| Compound | Symmetry | System | Theory | Remark | Result |
|---|---|---|---|---|---|
| rock-salt LuS | - | - | r²SCAN | - | strongest Raman line efficiency 0 ×10⁻⁹ per cm per sr; total Raman efficiency 0 ×10⁻⁹ per cm per sr |
| Ba2NCl | R-3m | - | r2SCAN+rVV10 | - | rms displacement at 298 K (Ba, c) 0.101 Å; rms displacement at 298 K (Ba, perpendicular to c) 0.110 Å; rms displacement at 298 K (N, c) 0.147 Å; rms displacement at 298 K (N, perpendicular to c) 0.136 Å; rms displacement at 298 K (Cl, c) 0.112 Å; rms displacement at 298 K (Cl, perpendicular to c) 0.139 Å |
| Al2MgTe3Se | P1 | at 600 kelvin | r2SCAN+rVV10 | - | median free path (heat carriers) 42 nm; median speed (heat carriers) 2.0 km/s; median lifetime (heat carriers) 20 ps |
| V3Ca2O8 | C2/m | - | r2SCAN+U | - | highest mode slope 3.8 cm-1/GPa; highest mode Gruneisen parameter 0.69; least Gruneisen parameter of modes from 50 cm-1 0.39; bulk modulus 130 GPa |
| Sr6ScGaB6O18 | R-3 | - | r²SCAN | without LO-TO splitting | top optical phonon 1320 cm-1 |
| InAlP2 | I-42d | - | r²SCAN | - | mean linear thermal expansion (100 K) 0.6 ppm/K; mean linear thermal expansion (200 K) 3.1 ppm/K; mean linear thermal expansion (300 K) 4.3 ppm/K; mean linear thermal expansion (400 K) 4.8 ppm/K; mean linear thermal expansion (500 K) 5.0 ppm/K; mean linear thermal expansion (700 K) 5.3 ppm/K |
| Cu2BaSiSeS3 | P1 | - | r²SCAN | - | mean on site force constant (Ba) 63 N/m; mean on site force constant (Cu) 69 N/m; mean on site force constant (Si) 276 N/m; mean on site force constant (Se) 131 N/m; mean on site force constant (S) 151 N/m |
| CuPt-ordered GaAlAs2 | R3m | - | r2SCAN+SOC | - | undoped carriers of each sign (900 K) 9.6e+15 per cm³ |
| Ti5S4 | I4/m | - | r²SCAN | - | plasma energy (a) 2.4 eV; plasma energy (c) 2.2 eV |
| Sn2Al2Sr3 | Immm | - | r2SCAN+SOC | The undoped crystal's own electrons and holes change the coefficient by 10 μV/K or more up to 10²¹ per cm³ at 300 K, up to 10²¹ at 600 K and up to 10²¹ at 900 K, and the second set's often at heavier doping and lower temperature too. Those values, of which some even have their sign reversed, hang on the overlap, and on giving electrons and holes the same relaxation time. r2SCAN can close a real gap. HSE06 gives these bands no gap | undoped conductivity over relaxation time (c, 300 K) 17 ×10¹⁸ per Ω m s; undoped conductivity over relaxation time (c, 600 K) 16 ×10¹⁸ per Ω m s; undoped conductivity over relaxation time (c, 900 K) 16 ×10¹⁸ per Ω m s |
| VBaS3 | Cc | - | r²SCAN | - | isochoric specific heat at 298 K 0.397 J/(g K) |
| Lu4Sr3O9 | R32 | electrons | HSE06+SOC | - | Seebeck coefficient at 600 K (doping 1e+18 per cm³) -483 μV/K; Seebeck coefficient at 600 K (doping 1e+19 per cm³) -288 μV/K; Seebeck coefficient at 600 K (doping 1e+20 per cm³) -116 μV/K |